DFT results

According to PET-OMAD-S (machine-learned potential), Al5AsSb4 (I-4m2) has an arithmetic mean of the Voigt and Reuss shear moduli of 29.60 GPa, a polycrystalline Young's modulus (Hill) of 75.12 GPa, a C11 of 99.51 GPa, a C12 of 22.67 GPa, a C13 of 41.08 GPa and a C33 of 78.89 GPa.
According to r²SCAN, Li2Al2SSe3 (C2) (remark: without LO-TO splitting) has a highest phonon wavenumber at q = 0 (without LO–TO splitting) of 416 cm-1.
At the rVV10 level, V2SSeTe2 (P3m1) shows a V/N of 23 Å3/atom.
At the GGA-PBEsol level, WMo2Mn (Imm2) shows a V/N of 14 Å3/atom.
At the evGW@r2SCAN level, LaAlPAs (Cm) shows a computed Eg of 0.7 eV.
According to rVV10, Ti2Pt2Cu2InAl (P-4m2) has a V/N of 16 Å3/atom.
At the GGA-PBEsol level, bismuth oxysulphide (Pnnm) shows a V/N of 17 Å3/atom.
At the PET-MAD-S 1.6 (machine-learned potential) level, orthorhombic tungsten monoboride shows a softest optical mode frequency at q = 0 (negative if unstable) of 146.1 cm-1.
At the HSE level, NaAg4Br5 (I4/mmm) (on the lattice of NaAg4Cl5) shows a computed smallest direct gap of 3.881 eV.
According to r²SCAN, LaRu (P63/mmc) has a V/N of 26 Å3/atom.
According to optB86b-vdW, NaCrTiS4 (Cm) (at 2.5 GPa) has a net magnetization of 0.4 μ_B/atom.
At the rev-vdW-DF2 level, MgAl2Se4 (R-3m) shows a formation energy from the elements of -1.0 eV/atom.